Calculated properties

Formula; Space group; Case; Method; Remark; Result; experiment
TaLaS4; I4_1/amd, #141; electrons as charge carriers; r2SCAN with spin–orbit coupling; -; "(PF/τ)_max (300 K) 3.8 ×10¹⁰ W/(m K² s); (PF/τ)_max (600 K) 10 ×10¹⁰ W/(m K² s); (PF/τ)_max (900 K) 16 ×10¹⁰ W/(m K² s)"; -
CaSb2S4; C2, #5; -; r2SCAN; -; "Kurtz–Perry effective second-harmonic generation coefficient d_KP 7.58 pm/V; largest second-harmonic generation d coefficient for all-parallel polarisations 11.0 pm/V; Miller's rule coefficient Δ 0.032 pm/V"; -
W2CrTe2Se4; Pc, #7; at 600 K; r2SCAN+rVV10; "metallic, and in good metals electrons carry most of the heat; the lattice part leaves out scattering by electrons, so may be too high"; "lattice contribution to the thermal conductivity 10 W/(m K); phonon thermal conductivity of the isotopically pure crystal 10 W/(m K); phonon thermal conductivity κ_ph in grains of size 100 nm 6.5 W/(m K); phonon thermal diffusivity 5.6 mm²/s; C_V per unit volume 1.83 MJ/(m³ K); heat-capacity-weighted anharmonic linewidth (% of frequency) 1.3"; -
D022 tantalum trialuminide; -; at 300 K; r2SCAN; "metallic, and in good metals electrons carry most of the heat; the lattice part leaves out scattering by electrons, so may be too high"; "κ_e (Wiedemann–Franz, 300 K) 30 W/(m K); a-axis lattice thermal conductivity 27 W/(m K); LTC along the b-axis 27 W/(m K); lattice thermal conductivity κ_l in the c direction 17 W/(m K)"; thermal conductivity 11.4 W/(m K)
SnTiO4; I4_1md, #109; Ti 2p core electrons, reference: titanium, in space group 194; r2SCAN; -; "binding energy with respect to the top of the valence band 456.01 eV; binding energy shift ΔE_B 2.21 eV; core-level shift excluding final-state screening 0.47 eV; core-level shift due to final-state effects 1.74 eV"; -
ZnCoTeO6; P-31c; at 300 K; r2SCAN+U; -; "median heat-carrier MFP 29 nm; median v_g of heat-carrying phonons 3.3 km/s; median phonon scattering time for heat-carrying modes 7.5 ps"; -
CsMo2O13P3; P2/c, #13; -; r2SCAN+U and HSE06; -; "strongest infrared line wavenumber 1036 cm^-1; IR intensity of the most intense mode 4125 km/mol; sum of IR intensities 18111 km/mol; maximum polar-mode LO frequency ω_LO 1264 cm^-1"; -
NbTeS4; P-1; -; r2SCAN+rVV10 and r2SCAN; -; "Fröhlich α (holes) 0.619; hole polaron binding energy 13 meV; hole polaron effective mass 1.6 m₀; effective longitudinal optical phonon frequency 22 meV"; -
ZnCa2AsP; Cmc2_1, #36; -; r2SCAN; -; atomic volume 22.9 Å^3/atom; -
PtSnSe4; P2/m; electrons; HSE06 with spin–orbit coupling; -; "S (300 K, doping 1e+18 cm⁻³) -632 uV/K; S (300 K, doping 1e+19 cm⁻³) -434 uV/K; S (300 K, doping 1e+20 cm⁻³) -242 uV/K; S (300 K, doping 1e+21 cm⁻³) -78 uV/K"; -
Ca4BiPO; I4mm; -; r2SCAN; -; "ε_inf 7.47; ionic part of the relative permittivity 13.0; refractive index 2.73; Δn 0.101; normal-incidence reflectance below the band gap 0.216; electronic contribution to the polarizability 27.9 Å³ per formula unit"; -
ilmenite-type NiMnO3; R-3; -; r2SCAN+U; -; "rms vibrational amplitude of nickel along a single axis at T = 0 K 0.038 angstrom; rms vibrational amplitude of manganese along a single axis at T = 0 K 0.033 angstrom; rms vibrational amplitude of oxygen along a single axis at T = 0 K 0.050 angstrom"; -